Simulation summary

La3Rh2CuIn3 (P-62m), (10-10) surface, 13.0 Å film
functional: PET-OMAD-S (machine-learned potential)
surface energy: 0.99 J/m2

Sc4FeCo3 intermetallic (No. 139), (100) face, 10.8-Å-thick slab
functional: HSE06
remark: doubtful: it includes the strain energy of another functional's geometry
surface energy: 0.26 J/m2

Ca3Co4Ga2 intermetallic (No. 12), (110) face, 7.6-Å-thick slab
functional: r²SCAN
surface energy: 1.24 J/m2

Zr2Ni3CuGa2 (P3m1), (11-20) surface, 4.1 Å film
functional: r²SCAN
surface energy: 1.95 J/m2

Ir3Si (iridium silicide) (No. 140), (101) face, 10.9-Å-thick slab
functional: r2SCAN+SOC
remark: doubtful: it includes the strain energy of another functional's geometry
surface energy: 2.40 J/m2

MoPd2 (R-3m), (0001) surface, 6.7 Å film
functional: BLYP
surface energy: 0.67 J/m2

LuPb2 intermetallic (No. 139), (101) face, 3.6-Å-thick slab
functional: r²SCAN
surface energy: 0.61 J/m2

La2SnO (lanthanum tin oxide) (No. 129), (001) face, 9.2-Å-thick slab
functional: HSE06
remark: doubtful: it includes the strain energy of another functional's geometry
surface energy: 0.47 J/m2